IrAg2In3 (space group P2/m, no. 10) / RPA@r2SCAN / energy of formation 0.04 eV/atom
Na2SrO2 (space group P-3m1, no. 164) / SevenNet-l3i5 (machine-learned potential) / energy of formation -1.81 eV/atom
Zr3S5Te (space group P31m, no. 157) / MACE-MPA-0 (machine-learned potential) (remark: doubtful: it includes the strain energy of another functional's geometry) / energy of formation -1.40 eV/atom
hafnium nickel tin (space group P63/mmc, no. 194) / r2SCAN meta-GGA / energy of formation -0.40 eV/atom
Ti7Ir (space group Pm-3, no. 200) / r2SCAN meta-GGA / energy of formation -0.19 eV/atom
LaRh2ZnIn2 (space group Cccm, no. 66) / r2SCAN meta-GGA / energy of formation -0.55 eV/atom
Ti2Pt2InBi (space group I-42d, no. 122) / r2SCAN meta-GGA / energy of formation -0.73 eV/atom
TiSn2O6 (space group P-31m, no. 162) / r2SCAN+rVV10 / energy of formation -2.28 eV/atom